Computed values

DFT (r2SCAN) run on SrY0.75In1.25O4 in Pnma, random alloy finished: mean nearest neighbour distances (In–O) = 2.22 Å, mean nearest neighbour distances (Y–O) = 2.27 Å
r2SCAN with HSE06 band edges run on Sc2Mo3O12 in Pbcn, O vacancy, site 8d at 0.24 0.32 0.49, in the growth that favours it most (remark: further charges may be stable) finished: formation energy with Fermi level at valence band top (charge +2) = -4.54 eV, formation energy with Fermi level at valence band top (charge +1) = -1.03 eV, formation energy with Fermi level at valence band top (charge 0) = 2.95 eV
hybrid DFT (HSE06) run on CuAu-I ordered In0.5Ga0.5As in P-4m2, complex of a C substitutional on As and a C substitutional on As, an ordered alloy (remark: the host may rearrange around C_As–C_As(0)) finished: metastable transition level above valence band (+1/0) = 0.40 eV, metastable transition level below conduction band (+1/0) = 0.23 eV
r2SCAN+rVV10 with HSE06 band edges run on GeSb4S7 in P21/m, S interstitial (remark: further charges may be stable) finished: transition level above valence band (+2/0) = 0.51 eV, transition level below conduction band (+2/0) = 1.12 eV, transition level above valence band (0/-2) = 0.95 eV, transition level below conduction band (0/-2) = 0.68 eV
DFT (r2SCAN) run on (100) Cs4B9S9 surface in P-1, top layer Cs3S, then S finished: tensile surface stress averaged over directions = 0.3 N/m
hybrid DFT (HSE06) run on (100) Au3TaTe4 surface in P-43m, top layer half a layer of Au, then 2 Te, from the bulk band edges finished: electron affinity = 2.9 eV
r2SCAN with HSE06 band edges run on SrZrO3 in Pnma, Zr vacancy finished: transition level above valence band (+4/+3) = 1.26 eV, transition level below conduction band (+4/+3) = 4.05 eV, transition level above valence band (0/-4) = 1.67 eV, transition level below conduction band (0/-4) = 3.64 eV
DFT (r2SCAN) run on Ag5(PO4)Te in P4/nmm, (001) surface, ending in Te over 4 Ag finished: outer atoms move out from slab middle (Te) = 0.04 Å
DFT (r2SCAN) run on (111) Ba2BiIrO6 surface in P-1, top layer half a layer of Bi, then Ba finished: surface energy = 0.6 J/m2
DFT (r2SCAN) run on (100) ZnB3O4(OH)3 surface in P21/c, top layer O, then BH finished: filled surface states above valence top = 0.46 eV, tensile surface stress averaged over directions = -0.1 N/m
hybrid DFT (HSE06) run on β-Cs2I4O11, O interstitial finished: transition level above valence band (+2/+1) = 1.44 eV, transition level below conduction band (+2/+1) = 2.89 eV
r2SCAN+rVV10 run on (10-1) BaSeF surface in C2/m, top layer Ba, then Se, from the bulk band edges finished: electron affinity = 2.1 eV
DFT (r2SCAN) run on (01-15) Sr3Nb2O8 surface in R-3m, top layer O, then 2 O finished: outer atoms move out from slab middle (O) = 0.11 Å
DFT (r2SCAN) run on Pd5Ge in C2/m, (010) surface, ending in Pd5Ge over Pd5Ge finished: outer atoms move out from slab middle (Ge) = -0.14 Å
r2SCAN+U run on V5W3O20 in P1, neutral vacancy on the O sublattice, site 1a at 0.41 0.01 0.99, O-rich finished: formation energy = 1.0 eV
DFT (r2SCAN) run on Nb3Cr3N in Fd-3m, dilute As solute (remark: it replaces Cr; with a chemical potential of 0.0 eV for the replaced atom) finished: heat of solution from its element = -1.68 eV